DFT results

monoclinic tungsten boride (W4B3) (C2/m, #12), (40-1) surface | r2SCAN | surface energy 2.8 J/m2
monoclinic AlAsO10Y4 (Cc, #9), (10-1) surface | r2SCAN | surface energy 1.2 J/m2
ZnInSnN3 (Cc), (310) surface | r2SCAN+rVV10 (remark: may be polar) | surface energy 1.8 J/m2
monoclinic magnesium indium arsenide (MgInAs) (P21/m, #11), (001) surface | r2SCAN | surface energy 0.4 J/m2
hexagonal magnesium zinc oxide (Mg4Zn3O7) (P63, #173), (12-30) surface | r2SCAN | surface energy 1.3 J/m2
Na2Y2B2TeO10 (P21/c), (100) surface | r2SCAN | surface energy 0.9 J/m2
tetragonal sodium indium gallium telluride (Na2InGaTe4) (I-42m, #121), (110) surface | r2SCAN+rVV10 (remark: may be polar) | surface energy 0.7 J/m2
orthorhombic scandium hafnium tantalum silicide (Sc2Hf2TaSi3) (Cmcm, #63), (312) surface | PBEsol | surface energy 1.8 J/m2
monoclinic K2TiO3 (potassium metatitanate) (Cc, #9), (201) surface | r2SCAN | surface energy 0.6 J/m2
tetragonal intermetallic HfZn2Al (P4/mmm, #123), (101) surface | r2SCAN | surface energy 2.0 J/m2
Hf2Ta4Rh5Ir2Sb7 (P1), (-111) surface | r2SCAN (remark: may be polar) | surface energy 1.8 J/m2
orthorhombic platinum palladium silicide (Pt2PdSi) (Cmcm, #63), (130) surface | r2SCAN | surface energy 1.6 J/m2
NaLi5Ni6Sn6 (P21/m), (001) surface, no spin | r2SCAN | surface energy 0.7 J/m2
hexagonal BC7K (P-6m2, #187), (0001) surface | r2SCAN+rVV10 | surface energy 0.5 J/m2
Aurivillius-phase calcium bismuth tantalate (Cmc21, #36), (110) surface | r2SCAN | surface energy 1.1 J/m2
orthorhombic CuInSSe (I212121, #24), (011) surface | r2SCAN | surface energy 0.5 J/m2